## slab model of the orthorhombic Pca21 HfO<sub>2</sub> (001) surface (free-standing, 6 cation layers), polar axis c, 1×2 cell, with 2 × (OH⁻ added on the positive face and H⁺ added on the negative face), doped with 1 N for O and 1 F for O per 52 Å² cell, dopants in the outermost cation layer at the polarization's negative face
one-shot HSE06 on r2SCAN+rVV10 orbitals and geometries results
remark: the same calculation in r2SCAN+rVV10 missed its lab check
segregation energy relative to dopants at the film center (negative when segregation is favored): -1.628 eV per N

## substrate-free Hf<sub>0.5</sub>Zr<sub>0.5</sub>O<sub>2</sub> film 6 cation layers thick, cut parallel to the (101) plane of the tetragonal P42/nmc crystal, indexed on a 3.6 × 3.6 × 5.2 Å cell, Hf and Zr in alternate planes, bare, doped with 2 N for O and 1 O vacancy per 45 Å² cell, dopants in the second cation layer
LDA on r2SCAN+rVV10 geometries results
remark: the same calculation in r2SCAN+rVV10 missed its lab check; the doped film is only metastable; the doped film is only metastable with the dopants in the middle
segregation energy relative to dopants at the film center (negative when segregation is favored): -0.565 eV per N